Crystal & Space group & System & Method & Remark & Formation enthalpy [eV] \\
\hline
monoclinic ordered In$_{0.75}$Al$_{0.25}$N & Pm & point defect $\mathrm{Ar_{i}}^{0}$, 32-atom supercell, referenced to the pure elements & GGA-PBEsol & - & 5.62 \\
trigonal Sn$_3$SSe$_5$ & P3m1 & point defect $\mathrm{S_{Se}}^{0}$ (site 2 of 5), 36-atom supercell, referenced to the pure elements & LDA & - & -0.28 \\
Pd2Si & P31m & neutral Pd vacancy (4-fold site), 27-atom cell, Pd-rich & PET-OMAD-S (machine-learned potential) & - & 1.67 \\
Hf2CN & P-3m1 & neutral N vacancy, 36-atom cell, from the pure elements & GGA-PBEsol & - & 2.56 \\
Al2PAs & P3m1 & neutral As-on-Al antisite (next to 1 As and 3 P), 32-atom cell, from the pure elements & GGA-PBE & - & 2.33 \\
trigonal ZrSiC$_2$ & P3m1 & point defect $\mathrm{v_{C}}^{0}$ (next to 1 Si and 3 Zr), 32-atom supercell, referenced to the pure elements & SCAN & doubtful: it includes the strain energy of another functional's geometry & 1.44 \\
monoclinic Al$_2$GaAs$_3$ & C2/m & point defect $\mathrm{As_{Ga}}^{0}$, 30-atom supercell, referenced to the pure elements & GGA-PBEsol & - & 0.37 \\
orthorhombic Ni$_3$PtSi$_4$ & Pmc2$_1$ & point defect $\mathrm{v_{Ni}}^{0}$ (site 1 of 3), 32-atom supercell, referenced to the pure elements & r²SCAN & doubtful: it includes the strain energy of another functional's geometry & 2.26 \\
tetragonal FeTaSb & I$\bar{4}$m2 & point defect $\mathrm{Ta_{Fe}}^{0}$, biaxial ε$_∥$ = -0.5%, (001) plane in the ordered lattice's basis, cell size 24 atoms, μ$_i$ at pure-element values & MACE-MPA-0 (machine-learned potential) & - & 3.49 \\
trigonal ordered In$_{0.5}$Ga$_{0.5}$N & P3m1 & point defect $\mathrm{v_{N}}^{0}$ (site 3 of 6), 36-atom supercell, referenced to the pure elements & LDA & doubtful: it includes the strain energy of another functional's geometry & 3.69 \\
LiPdGa2 & Fm-3m & neutral Li vacancy, 32-atom cell, from the pure elements & r²SCAN & doubtful: it includes the strain energy of another functional's geometry & 0.48 \\
orthorhombic CeTh$_2$O$_6$ & Immm & point defect $\mathrm{v_{O}}^{0}$ (next to 2 Ce and 2 Th), 36-atom supercell, referenced to the pure elements & r2SCAN+D3(BJ)-ATM & doubtful: it includes the strain energy of another functional's geometry & 4.33 \\